Relaxed structures from a DFT study of a Ga vacancy near the interface of pseudomorphic Al0.25Ga0.75N on GaN(0001)

They can include metastable forms and reference structures, such as a clean host or a free molecule. Learned potentials proposed many of the starting structures, and made any amorphous part.

A periodic cell (Al40Ga279N320, charge -2, net moment 1 μB), relaxed in HSE06:
639
Lattice="12.7344 11.0283 0 -12.7344 11.0283 0 0 0 25.7721" pbc="T T T"
N -0.001 1.842 0.714
N -4.779 4.595 0.715
N -1.592 4.595 0.715
N 1.587 4.595 0.715
N 4.774 4.593 0.714
N -6.369 7.352 0.67
N -3.185 7.354 0.715
N -0.003 7.353 0.671
N 3.179 7.356 0.716
N 6.365 7.353 0.659
N -11.141 10.109 0.713
N -7.962 10.107 0.713
N -4.775 10.107 0.713
N -1.596 10.108 0.713
N 1.591 10.109 0.714
N 4.77 10.111 0.716
N 7.96 10.111 0.714
N 11.141 10.11 0.712
N -9.553 12.866 0.669
N -6.369 12.866 0.712
N -3.185 12.864 0.666
N -0.002 12.868 0.712
N 3.182 12.868 0.67
N 6.365 12.871 0.715
N 9.549 12.869 0.67
N -4.779 15.623 0.7
N -1.59 15.622 0.709
N 1.589 15.623 0.712
N 4.776 15.623 0.714
N -3.186 18.383 0.7
N 0 18.382 0.667
N 3.183 18.383 0.713
Ga -3.185 3.671 1.336
Ga -0.001 3.676 1.348
Ga 3.183 3.671 1.334
Ga -4.782 6.437 1.336
Ga -1.589 6.437 1.336
Ga 1.585 6.436 1.335
Ga 4.781 6.437 1.327
Ga -9.553 9.19 1.347
Ga -6.369 9.185 1.334
Ga -3.185 9.191 1.347
Ga -0.002 9.186 1.335
Ga 3.181 9.191 1.348
Ga 6.366 9.183 1.327
Ga 9.549 9.187 1.338
Ga -11.139 11.95 1.333
Ga 11.137 11.95 1.333
Ga -7.965 11.95 1.333
Ga -4.772 11.951 1.331
Ga -1.599 11.951 1.332
Ga 1.594 11.951 1.334
Ga 4.769 11.951 1.335
Ga 7.962 11.95 1.334
Ga -6.366 14.706 1.338
Ga -3.187 14.701 1.323
Ga -0.003 14.706 1.343
Ga 3.181 14.7 1.334
Ga 6.365 14.705 1.349
Ga -4.781 17.464 1.32
Ga -1.592 17.465 1.323
Ga 1.584 17.465 1.332
Ga 4.778 17.465 1.335
Ga -0.002 20.213 1.331
N -3.185 3.675 3.294
N -0.002 3.677 3.302
N 3.181 3.674 3.293
N -4.779 6.435 3.295
N -1.592 6.435 3.295
N 1.588 6.435 3.294
N 4.776 6.435 3.288
N -9.552 9.19 3.3
N -6.369 9.188 3.293
N -3.185 9.19 3.301
N -0.002 9.189 3.294
N 3.181 9.191 3.302
N 6.365 9.189 3.288
N 9.55 9.191 3.295
N -11.142 11.948 3.292
N -7.963 11.948 3.292
N -4.775 11.947 3.29
N -1.595 11.948 3.291
N 1.593 11.949 3.293
N 4.772 11.95 3.294
N 11.139 11.95 3.292
N 7.959 11.95 3.293
N -6.368 14.704 3.295
N -3.185 14.702 3.285
N -0.001 14.704 3.298
N 3.183 14.703 3.293
N 6.366 14.706 3.302
N -4.779 17.463 3.283
N -1.591 17.463 3.285
N 1.589 17.463 3.291
N 4.776 17.463 3.294
N -0.001 20.217 3.29
Ga -0.001 1.837 3.929
Ga -4.776 4.596 3.931
Ga -1.594 4.596 3.931
Ga 1.591 4.596 3.93
Ga 4.774 4.596 3.924
Ga -6.369 7.353 3.934
Ga -3.185 7.352 3.931
Ga -0.001 7.353 3.934
Ga 3.183 7.351 3.927
Ga 6.367 7.352 3.926
Ga -11.145 10.11 3.928
Ga -7.96 10.11 3.929
Ga -4.778 10.111 3.929
Ga -1.592 10.111 3.93
Ga 1.59 10.111 3.93
Ga 4.776 10.11 3.927
Ga 7.957 10.109 3.924
Ga 11.142 10.109 3.925
Ga -9.552 12.866 3.932
Ga -6.368 12.866 3.925
Ga -3.185 12.868 3.928
Ga -0.002 12.866 3.928
Ga 3.182 12.867 3.933
Ga 6.366 12.866 3.93
Ga 9.55 12.867 3.932
Ga -4.775 15.625 3.921
Ga -1.595 15.625 3.922
Ga 1.591 15.624 3.928
Ga 4.773 15.625 3.931
Ga -3.185 18.379 3.921
Ga -0.003 18.38 3.928
Ga 3.182 18.38 3.929
N -0.001 1.838 5.886
N -4.776 4.596 5.888
N -1.593 4.596 5.888
N 1.59 4.596 5.886
N 4.774 4.595 5.881
N -6.368 7.352 5.889
N -3.185 7.352 5.888
N -0.001 7.353 5.889
N 3.182 7.352 5.884
N 6.366 7.352 5.88
N -11.143 10.11 5.884
N -7.96 10.109 5.886
N -4.777 10.109 5.885
N -1.593 10.109 5.886
N 1.59 10.11 5.886
N 4.774 10.11 5.884
N 7.958 10.11 5.881
N 11.142 10.11 5.881
N -9.552 12.866 5.886
N -6.369 12.865 5.881
N -3.184 12.866 5.883
N -0.001 12.865 5.884
N 3.182 12.867 5.888
N 6.366 12.867 5.886
N 9.55 12.867 5.887
N -4.776 15.623 5.877
N -1.593 15.623 5.878
N 1.592 15.624 5.884
N 4.774 15.624 5.887
N -3.184 18.38 5.877
N 0 18.381 5.882
N 3.183 18.38 5.886
Ga -3.185 3.676 6.525
Ga -0.001 3.676 6.525
Ga 3.183 3.676 6.521
Ga -4.776 6.434 6.526
Ga -1.593 6.434 6.526
Ga 1.592 6.433 6.524
Ga 4.775 6.433 6.52
Ga -9.552 9.191 6.524
Ga -6.368 9.192 6.525
Ga -3.185 9.191 6.525
Ga -0.001 9.192 6.525
Ga 3.183 9.19 6.522
Ga 6.367 9.19 6.52
Ga 9.55 9.189 6.518
Ga -11.144 11.947 6.524
Ga -7.959 11.947 6.523
Ga -4.777 11.948 6.521
Ga -1.593 11.948 6.523
Ga 1.59 11.948 6.525
Ga 4.775 11.947 6.523
Ga 7.958 11.947 6.521
Ga 11.142 11.946 6.523
Ga -6.367 14.705 6.518
Ga -3.185 14.705 6.518
Ga -0.002 14.705 6.521
Ga 3.182 14.705 6.525
Ga 6.366 14.705 6.525
Ga -4.775 17.461 6.517
Ga -1.594 17.461 6.518
Ga 1.59 17.461 6.523
Ga 4.773 17.462 6.525
Ga -0.001 20.218 6.521
N -3.184 3.677 8.479
N -0.001 3.676 8.481
N 3.181 3.675 8.474
N -4.776 6.434 8.48
N -1.593 6.434 8.48
N 1.591 6.433 8.477
N 4.774 6.433 8.472
N -9.552 9.19 8.48
N -6.368 9.191 8.479
N -3.184 9.191 8.482
N -0.001 9.191 8.479
N 3.182 9.191 8.477
N 6.366 9.19 8.472
N 9.551 9.19 8.471
N -11.144 11.946 8.477
N -7.96 11.946 8.475
N -4.776 11.946 8.473
N -1.592 11.947 8.475
N 1.591 11.947 8.478
N 4.775 11.948 8.477
N 7.958 11.949 8.474
N 11.142 11.948 8.476
N -6.368 14.703 8.471
N -3.184 14.703 8.468
N 0.001 14.703 8.475
N 3.183 14.705 8.478
N 6.366 14.705 8.482
N -4.775 17.461 8.467
N -1.592 17.461 8.468
N 1.592 17.461 8.475
N 4.774 17.462 8.479
N 0 20.219 8.473
Ga -0.001 1.836 9.12
Ga -4.775 4.596 9.12
Ga -1.593 4.596 9.12
Ga 1.593 4.595 9.119
Ga 4.774 4.594 9.112
Ga -6.369 7.353 9.118
Ga -3.184 7.353 9.121
Ga 0 7.353 9.117
Ga 3.184 7.351 9.115
Ga 6.37 7.35 9.113
Ga -11.147 10.109 9.12
Ga -7.96 10.111 9.12
Ga -4.778 10.113 9.121
Ga -1.591 10.112 9.12
Ga 1.591 10.11 9.12
Ga 4.776 10.109 9.115
Ga 7.959 10.11 9.112
Ga 11.143 10.108 9.116
Ga -9.551 12.866 9.116
Ga -6.367 12.865 9.117
Ga -3.185 12.868 9.115
Ga -0.001 12.866 9.119
Ga 3.183 12.866 9.117
Ga 6.367 12.864 9.119
Ga 9.55 12.865 9.116
Ga -4.774 15.624 9.114
Ga -1.594 15.624 9.114
Ga 1.59 15.624 9.119
Ga 4.773 15.624 9.12
Ga -3.184 18.378 9.114
Ga -0.003 18.38 9.114
Ga 3.181 18.379 9.12
N -0.001 1.836 11.073
N -4.773 4.597 11.074
N -1.594 4.597 11.074
N 1.594 4.596 11.072
N 4.77 4.593 11.059
N -6.368 7.353 11.069
N -3.184 7.351 11.075
N 0 7.352 11.069
N 3.182 7.35 11.068
N 6.369 7.351 11.06
N -11.148 10.109 11.073
N -7.959 10.11 11.073
N -4.778 10.112 11.074
N -1.589 10.111 11.073
N 1.591 10.11 11.074
N 4.776 10.112 11.068
N 7.957 10.114 11.059
N 11.146 10.111 11.065
N -9.552 12.865 11.066
N -6.368 12.861 11.065
N -3.184 12.864 11.06
N 0 12.863 11.071
N 3.184 12.866 11.068
N 6.367 12.864 11.072
N 9.551 12.867 11.066
N -4.773 15.623 11.058
N -1.593 15.623 11.058
N 1.594 15.624 11.071
N 4.773 15.625 11.074
N -3.183 18.377 11.058
N 0 18.381 11.06
N 3.182 18.377 11.073
Ga -3.183 3.673 11.716
Ga 0.001 3.675 11.705
Ga 3.186 3.673 11.716
Ga -4.778 6.436 11.716
Ga -1.589 6.435 11.716
Ga 1.592 6.434 11.716
Ga 4.778 6.429 11.703
Ga -9.554 9.19 11.706
Ga -6.368 9.191 11.718
Ga -3.184 9.194 11.706
Ga 0.001 9.189 11.717
Ga 3.187 9.188 11.706
Ga 6.372 9.189 11.703
Ga 9.55 9.186 11.703
Ga -11.141 11.946 11.717
Ga 1.592 11.949 11.717
Ga 4.774 11.947 11.716
Ga 7.962 11.945 11.716
Ga 11.14 11.944 11.718
Ga -7.959 11.95 11.719
Ga -4.774 11.955 11.72
Ga -1.597 11.952 11.718
Ga -6.365 14.706 11.703
Ga -3.184 14.705 11.719
Ga -0.006 14.707 11.706
Ga 3.18 14.703 11.717
Ga 6.366 14.704 11.705
Ga -4.768 17.456 11.723
Ga -1.593 17.46 11.718
Ga 1.584 17.463 11.717
Ga 4.775 17.464 11.717
Ga -0.006 20.212 11.72
N 0 3.678 13.649
N -9.554 9.188 13.65
N 9.546 9.2 13.626
N -6.378 14.701 13.627
N 0.004 14.7 13.647
N -3.183 3.645 13.674
N 3.179 3.638 13.672
N 4.802 6.443 13.653
N -4.805 6.452 13.674
N -1.561 6.452 13.674
N 1.564 6.45 13.673
N -6.368 9.156 13.674
N -3.183 9.192 13.651
N 0.003 9.155 13.674
N 3.189 9.187 13.652
N 6.371 9.161 13.653
N -11.116 11.962 13.673
N -7.992 11.962 13.672
N -4.746 11.968 13.674
N -1.621 11.963 13.671
N 1.625 11.962 13.674
N 4.747 11.963 13.674
N 7.989 11.969 13.672
N 11.112 11.967 13.672
N -3.173 14.666 13.652
N 3.185 14.669 13.674
N 6.367 14.706 13.65
N -4.799 17.474 13.663
N -1.556 17.469 13.652
N 1.562 17.477 13.671
N 4.806 17.479 13.674
N -0.006 20.181 13.674
Al 6.386 7.341 14.221
Ga -0.002 1.838 14.294
Ga -4.777 4.595 14.293
Ga -1.589 4.595 14.293
Ga 1.594 4.592 14.294
Ga 4.787 4.588 14.292
Ga 3.195 7.347 14.297
Al -6.368 7.355 14.28
Ga -3.183 7.358 14.293
Al 0.004 7.352 14.279
Ga -11.15 10.102 14.297
Ga -7.965 10.11 14.295
Ga -4.775 10.118 14.297
Ga -1.592 10.113 14.296
Ga 1.599 10.106 14.295
Ga 4.786 10.103 14.297
Ga 7.97 10.101 14.292
Ga 11.127 10.098 14.306
Al -9.552 12.863 14.28
Ga -6.367 12.883 14.306
Al -3.185 12.881 14.291
Ga -0.002 12.87 14.295
Al 3.185 12.865 14.279
Ga 6.37 12.867 14.294
Al 9.552 12.866 14.279
Ga -1.6 15.626 14.297
Ga 1.584 15.622 14.295
Ga 4.775 15.623 14.294
Al -0.015 18.372 14.291
Ga 3.177 18.38 14.296
Ga -4.776 15.623 14.356
Ga -3.185 18.38 14.356
N 6.147 7.479 16.087
N 0.006 1.889 16.248
N -4.806 4.582 16.249
N -1.561 4.582 16.249
N 1.562 4.579 16.249
N 4.795 4.561 16.246
N 0.002 7.349 16.173
N -6.364 7.351 16.173
N -3.182 7.387 16.249
N -7.998 10.074 16.248
N -4.745 10.087 16.25
N -1.613 10.08 16.25
N 7.998 10.11 16.245
N -3.161 12.836 16.176
N -9.56 12.858 16.174
N 0.008 12.896 16.25
N 3.187 12.866 16.173
N 6.37 12.907 16.249
N 9.552 12.88 16.173
N -4.827 15.416 16.195
N -1.556 15.601 16.244
N 1.566 15.599 16.249
N 4.808 15.605 16.249
N 0.033 18.373 16.176
N 3.192 18.408 16.249
N -3.033 18.527 16.195
N 3.182 7.38 16.252
N -11.114 10.09 16.25
N 1.63 10.087 16.25
N 4.752 10.1 16.252
N 11.13 10.142 16.254
N -6.402 12.857 16.254
Al 0.004 3.682 16.849
Al -9.559 9.181 16.848
Al -3.182 9.194 16.847
Al 9.569 9.172 16.841
Ga -4.767 11.968 16.842
Al -6.342 14.695 16.841
Ga -3.225 14.731 16.837
Al -0.013 14.709 16.846
Al 6.368 14.706 16.849
Ga -1.638 17.481 16.837
Ga -0.017 20.198 16.842
Ga -3.183 3.673 16.853
Ga 3.186 3.658 16.854
Ga -4.782 6.441 16.852
Ga -1.583 6.44 16.852
Ga 1.586 6.435 16.854
Ga 4.777 6.391 16.886
Ga -6.368 9.184 16.85
Ga 0.006 9.179 16.852
Al 3.197 9.184 16.851
Ga 6.403 9.21 16.886
Ga -11.141 11.946 16.851
Ga -7.978 11.934 16.856
Ga -1.598 11.949 16.852
Ga 1.601 11.951 16.852
Ga 4.771 11.955 16.854
Ga 7.974 11.954 16.854
Ga 11.143 11.968 16.856
Ga 3.181 14.696 16.852
Ga 1.582 17.462 16.853
Ga 4.784 17.466 16.852
N -0.001 3.681 18.743
N -9.554 9.186 18.742
N -3.183 9.189 18.741
N 3.185 9.19 18.744
N 9.556 9.21 18.744
N -6.382 14.688 18.744
N 0.002 14.701 18.742
N 6.367 14.707 18.742
N -3.184 3.644 18.812
N 3.179 3.635 18.814
N 4.797 6.448 18.825
N -4.808 6.453 18.811
N -1.561 6.454 18.811
N 1.556 6.452 18.812
N -6.368 9.151 18.81
N 0.002 9.151 18.811
N 6.365 9.164 18.825
N -11.114 11.965 18.811
N -8.001 11.956 18.816
N -4.744 11.963 18.808
N -1.621 11.96 18.814
N 1.626 11.965 18.811
N 4.742 11.971 18.812
N 7.992 11.972 18.813
N 11.112 11.979 18.817
N -3.18 14.66 18.808
N 3.184 14.667 18.811
N -1.553 17.478 18.808
N 1.564 17.477 18.814
N 4.81 17.479 18.811
N -0.001 20.182 18.809
N -4.827 17.491 19.021
Ga 0 1.848 19.413
Ga -4.783 4.593 19.412
Ga -1.584 4.593 19.413
Ga 1.589 4.591 19.413
Ga 4.794 4.585 19.416
Al 6.39 7.339 19.423
Al -6.368 7.354 19.411
Ga -3.184 7.363 19.412
Al 0 7.352 19.413
Ga 3.186 7.358 19.417
Ga -11.143 10.101 19.407
Ga -7.97 10.102 19.412
Ga -4.77 10.111 19.407
Ga -1.598 10.107 19.411
Ga 1.601 10.105 19.411
Ga 4.772 10.106 19.417
Ga 7.976 10.098 19.416
Ga 11.131 10.103 19.407
Al -9.553 12.863 19.412
Ga -6.368 12.877 19.407
Al -3.186 12.877 19.401
Ga -0.003 12.877 19.409
Al 3.183 12.868 19.411
Ga 6.369 12.873 19.412
Al 9.551 12.868 19.413
Ga -1.602 15.627 19.397
Ga 1.578 15.619 19.409
Ga 4.78 15.62 19.411
Ga -4.785 15.663 19.355
Ga -3.224 18.367 19.355
Al -0.013 18.375 19.401
Ga 3.179 18.385 19.412
N -6.368 7.351 21.303
N -0.005 7.352 21.304
N 6.323 7.377 21.337
N -9.554 12.865 21.305
N -3.182 12.858 21.3
N 3.181 12.87 21.304
N 9.549 12.871 21.306
N 0.006 18.382 21.3
N 0 1.88 21.375
N -4.809 4.578 21.373
N -1.561 4.579 21.374
N 1.557 4.578 21.375
N 4.802 4.575 21.381
N -3.186 7.389 21.373
N 3.17 7.392 21.378
N -11.11 10.091 21.372
N -7.994 10.086 21.374
N -4.745 10.087 21.371
N -1.625 10.087 21.373
N 1.621 10.092 21.374
N 4.734 10.102 21.378
N 7.989 10.096 21.381
N 11.114 10.101 21.375
N -6.374 12.894 21.374
N 0 12.903 21.372
N 6.365 12.907 21.374
N -4.812 15.575 21.382
N -1.559 15.603 21.37
N 1.559 15.604 21.373
N 4.807 15.606 21.373
N -3.161 18.436 21.382
N 3.185 18.416 21.374
Ga -4.783 17.465 21.88
Ga -3.185 3.669 21.973
Al 0 3.678 21.975
Ga 3.184 3.668 21.972
Ga -4.785 6.439 21.972
Ga -1.587 6.439 21.973
Ga 1.58 6.438 21.974
Ga 4.775 6.439 21.98
Al -9.554 9.189 21.972
Ga -6.368 9.183 21.97
Al -3.186 9.191 21.972
Ga -0.002 9.182 21.972
Al 3.181 9.192 21.975
Ga 6.361 9.187 21.98
Al 9.554 9.186 21.969
Ga -7.968 11.95 21.97
Ga -11.137 11.95 21.971
Ga -4.769 11.954 21.965
Ga -1.602 11.953 21.967
Ga 1.596 11.954 21.971
Ga 4.765 11.956 21.973
Ga 7.965 11.951 21.972
Ga 11.135 11.953 21.971
Al -6.362 14.702 21.968
Ga -3.193 14.699 21.957
Al -0.007 14.707 21.968
Ga 3.179 14.699 21.971
Al 6.365 14.706 21.974
Ga -1.593 17.471 21.958
Ga 1.58 17.467 21.967
Ga 4.781 17.467 21.971
Ga -0.004 20.208 21.966
N -3.185 3.64 23.933
N 3.178 3.635 23.934
N -0.003 3.678 23.871
N -4.811 6.454 23.933
N -1.56 6.454 23.933
N 1.552 6.453 23.935
N 4.799 6.451 23.942
N -6.369 9.15 23.931
N -9.553 9.19 23.869
N -3.185 9.19 23.869
N -0.002 9.15 23.933
N 3.181 9.192 23.872
N 6.364 9.161 23.942
N 9.55 9.199 23.872
N -11.111 11.967 23.932
N -7.997 11.964 23.932
N -4.743 11.965 23.93
N -1.627 11.965 23.93
N 1.625 11.968 23.932
N 4.739 11.971 23.934
N 7.991 11.973 23.934
N 11.107 11.971 23.933
N -6.376 14.7 23.872
N -3.181 14.661 23.93
N 0.001 14.703 23.867
N 3.183 14.666 23.932
N 6.366 14.707 23.87
N -4.814 17.483 23.901
N -1.554 17.48 23.93
N 1.558 17.481 23.931
N 4.809 17.482 23.932
N -0.001 20.18 23.93
Ga -0.002 1.843 24.529
Ga -4.782 4.594 24.531
Ga -1.589 4.594 24.531
Ga 1.586 4.593 24.531
Ga 4.777 4.591 24.528
Al 6.372 7.349 24.52
Al -6.369 7.353 24.54
Ga -3.186 7.359 24.531
Al -0.002 7.353 24.541
Ga 3.181 7.357 24.532
Ga -11.142 10.106 24.528
Ga -7.966 10.107 24.528
Ga -4.773 10.109 24.528
Ga -1.598 10.108 24.528
Ga 1.594 10.108 24.53
Ga 4.769 10.109 24.532
Ga 7.963 10.109 24.529
Ga 11.136 10.107 24.526
Al -9.553 12.865 24.539
Ga -6.369 12.872 24.526
Al -3.185 12.869 24.534
Ga -0.003 12.873 24.526
Al 3.181 12.868 24.54
Ga 6.366 12.873 24.53
Al 9.55 12.868 24.54
Ga -4.781 15.631 24.502
Ga -1.591 15.622 24.52
Ga 1.584 15.622 24.527
Ga 4.777 15.622 24.53
Ga -3.193 18.381 24.502
Al -0.004 18.38 24.534
Ga 3.181 18.385 24.528
